DFT results

Within DFT-r2SCAN, YAg2Zn (Cmcm) is found to have a plasma frequency ωp of 4.97 eV, a vF,rms of 5.58 ×10⁵ m/s, a λ × ρ0 of 12.1 ×10⁻¹⁶ Ω m², a min. plasma freq. of 4.72 eV, a highest plasma frequency ωp in any direction of 5.23 eV and a resistivity–mean free path product along the best axis of 10.6 ×10⁻¹⁶ Ω m².
TaCoSi (Pnma) was studied in DFT-r2SCAN, where its G equals 150 GPa, its elastic modulus (E) equals 376 GPa, its Poisson coefficient equals 0.25, its mass density equals 11.4 g/cm³, its bulk modulus equals 253 GPa and its elastic anisotropy (universal index) equals 0.19.
MgCu₂Si (Cmcm) was studied in DFT-r2SCAN, where its absolute value of the nuclear quadrupole coupling constant of copper equals 12.8 MHz, its maximum copper nuclear quadrupole resonance (NQR) frequency equals 6.48 MHz, its Vzz(Si) equals 1.44 ×10²¹ V/m² and its asymmetry parameter of the electric field gradient at Si equals 0.51.
Within DFT-r2SCAN, Zr₂Pt₂Zn₃ (C2/m) is found to have a real part of the dielectric constant at a wavelength of 633 nm of -2.9 and an ε2 at 633 nm of 19.